Computed values

Ti3TaCd2C2 (space group P3m1), on the lattice of Ti3TaIn2C2
functional: GAM
computed band gap: 0.00 eV

LiAg2PCl6 (space group R3), -3% biaxial strain in the (0001) plane
functional: HSE06+D3
computed band gap: 4.39 eV

Ag3AsO3 (space group R3c), -0.75% biaxial strain in the (0001) plane
functional: HSE06
computed band gap: 2.85 eV

pseudowollastonite-type SrSiO3, -1.5% biaxial strain in the (010) plane, other dimensions held
functional: HSE06
computed band gap: 6.55 eV

TiSnPtTe6 (space group Cm), -2.4% biaxial strain in the (010) plane
functional: r2SCAN+rVV10
computed band gap: 0.00 eV

AgAlGeS4 (space group I-4)
functional: mBJ
computed band gap: 2.88 eV

Fe3CoNi4 (space group P4/mmm)
functional: PBEsol
computed band gap: 0.00 eV

GeIn4STe6 (space group P-3m1)
functional: HSE06
computed band gap: 0.00 eV